Formula  System  Theory  Transition-state interatomic distance of the C–Ge bond made in the reaction [Å]  d(Ga–C) at the TS (bond cleaved) [Å]  Lower bound on the size of the imaginary frequency along the reaction coordinate at the TS [cm^-1]
otherwise clean Ge(001)-2×1  reaction GaCH3* → Ga* + CH3* (decomposition of an adsorbed fragment; the group's CH3 moves to a surface Ge atom that is three or more bonds from its site) bridging neighbouring atoms of two dimers in one row (Ge and Ge), 2.56 nm² cell  r2SCAN+rVV10  2.48  2.31  373